First-principles data

PdNi$_2$Hf$_2$ (P4/mbm, No. 127), (201) facet / r2SCAN / adsorption energy of whole H2O in r2SCAN -1.04 eV
Ni$_3$Fe$_5$ (Cmmm, No. 65), (221) facet / r2SCAN / adsorption energy of whole H2O in r2SCAN -0.59 eV
TiAl3-type InPd$_3$, (112) facet / r2SCAN / adsorption energy of whole H2O in r2SCAN -0.37 eV
TaTiN (P4/nmm, No. 129), (001) facet / r2SCAN / adsorption energy of whole H2O in r2SCAN -0.53 eV
Ti$_2$Hf$_2$C$_3$ (C2/m, No. 12), (001) facet / r2SCAN / adsorption energy of whole H2O in r2SCAN -1.10 eV
AlZr$_3$N (Cmcm, No. 63), (130) facet / r2SCAN / adsorption energy of whole H2O in r2SCAN -0.97 eV
Ac$_5$Te$_7$ (C2/m, No. 12), (001) facet / r2SCAN / adsorption energy of whole H2O in r2SCAN -1.03 eV
TiW2 (P-3m1), (01-11) surface / r2SCAN / adsorption energy of whole H2O in r2SCAN -0.84 eV
Zr$_5$HfSi$_4$ (P4/m, No. 83), (001) facet / r2SCAN / adsorption energy of whole H2O in r2SCAN -0.92 eV
Ga$_4$Au$_4$Ca$_3$ (Immm, No. 71), (011) facet / r2SCAN / adsorption energy of whole H2O in r2SCAN -0.98 eV
SnTi$_4$Sb (P$\bar{6}$m2, No. 187), (11$\bar{2}$0) facet / r2SCAN / adsorption energy of whole H2O in r2SCAN -0.78 eV
Mn11Ge8 (Pnma), (001) surface / r2SCAN / adsorption energy of whole H2O in r2SCAN -0.83 eV
SnZr$_3$N (Pm$\bar{3}$m, No. 221), (100) facet / r2SCAN / adsorption energy of whole H2O in r2SCAN -0.73 eV
ZrGe$_2$ (Cmcm, No. 63), (021) facet / r2SCAN / adsorption energy of whole H2O in r2SCAN -0.62 eV
Zn$_3$Au$_6$Sr$_2$ (R$\bar{3}$c, No. 167), (11$\bar{2}$6) facet / r2SCAN / adsorption energy of whole H2O in r2SCAN -0.79 eV
Zn$_2$Mn (I4$_1$/amd, No. 141), (116) facet / r2SCAN / adsorption energy of whole H2O in r2SCAN -0.45 eV
Nd$_5$Te$_6$ (C2/m, No. 12), (10$\bar{1}$) facet / r2SCAN / adsorption energy of whole H2O in r2SCAN -0.81 eV
B19 TiPd (Pmma), (001) surface / r2SCAN / adsorption energy of whole H2O in r2SCAN -0.65 eV
Bi$_6$In$_2$Sr$_5$ (Pbam, No. 55), (120) facet / r2SCAN / adsorption energy of whole H2O in r2SCAN -1.02 eV
Ti$_8$C$_3$N$_2$ (R$\bar{3}$m, No. 166), (01$\bar{1}$2) facet / r2SCAN / adsorption energy of whole H2O in r2SCAN -0.94 eV
Ni3Sn-type Rh$_3$Mo, (0001) facet / r2SCAN / adsorption energy of whole H2O in r2SCAN -0.76 eV
InNiSb (F$\bar{4}$3m, No. 216), (111) facet / r2SCAN / adsorption energy of whole H2O in r2SCAN -0.21 eV
Co$_4$Fe (I4/m, No. 87), (310) facet / r2SCAN / adsorption energy of whole H2O in r2SCAN -0.54 eV
ZrScN$_2$ (P4/mmm, No. 123), (110) facet / r2SCAN / adsorption energy of whole H2O in r2SCAN -0.64 eV